Computed values

When In5 P1 Sb4 (space group R3m) (-3% biaxial strain parallel to (0001)) is calculated with HSE, the mean density of states in a window of roughly ±0.2 eV centred on EF is 0.027 states/eV per atom, the E_strained − E_unstrained is 19.54 meV per atom and the average in-plane stress (σxx + σyy)/2 (tensile > 0) is -3.272 GPa.
We ran HSE on Nb2 Pd1 Pt1 (space group I4/mmm) and found that its calculated band gap is 0.00 eV.